Simulation summary

LDA gives NaPS [P2$_1$/m] an E$_{form}$ of -0.66 eV atom⁻¹. MACE-MPA-0 (machine-learned potential) predicts that TaRuPtCu [Pmmm] has an E$_{form}$ of -0.37 eV atom⁻¹. r2SCAN predicts that Ag2ZnSiSe4 [I-4] has an E$_{form}$ of -0.47 eV atom⁻¹. SevenNet-l3i5 (machine-learned potential) predicts that NbSi$_2$C$_3$ [I$\bar{4}$m2] has an E$_{form}$ of -0.02 eV atom⁻¹. r2SCAN predicts that HfAlSi [P3$_2$12] has an E$_{form}$ of -0.28 eV atom⁻¹. PET-MAD-S 1.6 (machine-learned potential) gives K$_3$HF$_2$ [P$\bar{3}$m1] an E$_{form}$ of -2.08 eV atom⁻¹. PBEsol predicts that RbMg4P2As [P4/mmm] has an E$_{form}$ of -0.63 eV atom⁻¹. HSE06 predicts that V$_5$Ga [Cmmm] has an E$_{form}$ of -0.20 eV atom⁻¹. r2SCAN+D3(BJ)-ATM gives Ba$_4$AsBiO [I4mm] an E$_{form}$ of -1.77 eV atom⁻¹. PET-OMat-S (machine-learned potential) predicts that AgRhCo$_4$Al$_6$ [I4/mmm] has an E$_{form}$ of -0.56 eV atom⁻¹. MACE-MPA-0 (machine-learned potential) gives Ga$_2$Al$_2$N$_3$P [Cm] an E$_{form}$ of -0.64 eV atom⁻¹. TPSS predicts that RuCu$_2$Al [F$\bar{4}$3m] has an E$_{form}$ of -0.15 eV atom⁻¹. r2SCAN+rVV10 predicts that CaLa$_2$GeO [P4/mmm] has an E$_{form}$ of -1.61 eV atom⁻¹. PBEsol gives YAgS$_2$ [P3m1] an E$_{form}$ of -1.38 eV atom⁻¹. PBEsol gives RhPdAg$_4$ [Pmmm] an E$_{form}$ of 0.11 eV atom⁻¹. HSE06 predicts that TaW$_3$N$_4$ [Cmm2] (remark: doubtful: it includes the strain energy of another functional's geometry) has an E$_{form}$ of -0.34 eV atom⁻¹. PBEsol gives WRu$_2$Cu [Pmmm] an E$_{form}$ of 0.10 eV atom⁻¹. r2SCAN gives Mg$_2$Sb$_2$SeS$_3$I$_2$ [Cm] an E$_{form}$ of -0.90 eV atom⁻¹. HSE06 gives TiGe [P63/mmc] (remark: doubtful: it includes the strain energy of another functional's geometry) an E$_{form}$ of -0.53 eV atom⁻¹. rev-vdW-DF2 gives LaInS$_2$ [P6$_3$/mmc] (remark: doubtful: it includes the strain energy of another functional's geometry) an E$_{form}$ of -1.58 eV atom⁻¹. PBEsol predicts that Sc4AuCu3 [P4/mmm] has an E$_{form}$ of -0.41 eV atom⁻¹. PET-OMat-S (machine-learned potential) gives Cu$_2$CdSnSe$_3$S [Cm] an E$_{form}$ of -0.38 eV atom⁻¹. HSE06 predicts that MgZn$_3$S$_4$ [Pmm2] (remark: doubtful: it includes the strain energy of another functional's geometry) has an E$_{form}$ of -1.12 eV atom⁻¹. PET-OMat-S (machine-learned potential) predicts that MgCd4SeTe4 [Imm2] has an E$_{form}$ of -0.57 eV atom⁻¹.